Computed values

compound & case & theory & remark & E$_{th}$ (thermochemical, 0 K) [eV] \\
\hline
gas-phase dissociative electron attachment e⁻ + thd → (CH3)3CCCHC(O)C(CH3)3⁻ + O & parent molecule: the neutral radical of the 2,2,6,6-tetramethyl-3,5-heptanedionato ligand & PBE0-D3(BJ)//ωB97X-D3(BJ) & not checked against measurements & 3.98 \\